Simulation summary

adsorbed CH$_3$OH → adsorbed CH$_3$O + adsorbed H on Ir(111) bearing 2.5 Me-amd ligands per nm², 1.61 nm² cell, Me-amd: N,N'-dimethylacetamidinate by rev-vdW-DF2 -> breaking O-H bond distance at the TS 1.39 Å, ν‡ (magnitude of the imaginary frequency, fixed slab) 985 cm⁻¹, net QTAIM charge on the adsorbate in the transition state -0.25 e, zero-point energy contribution to the forward activation barrier -0.18 eV